compound & case & method & remark & result \\
\hline
bare a-Al$_2$O$_3$ & ligand transfer O* + NbCl5 → O-NbCl4* + Cl*, which hands Cl to a top Al atom (originally bonded to 3 O), surface unit cell of 1.11 nm² & rev-vdW-DF2//r²SCAN+rVV10 & not checked against measurements; a halogen has also taken the site of a surface O; one patch of a glass that a learned potential made & reaction energy from the separated reactants to the product, at the best site found -2.71 eV \\
Al(CH$_3$)$_2$ClF* → Al(CH$_3$)$_2$F* + Cl* on the Al-terminated D0₂₃ ZrAl$_3$(110) surface & - & rev-vdW-DF2 & this method puts whole depositions too far uphill & reaction energy with each species adsorbed separately -0.14 eV \\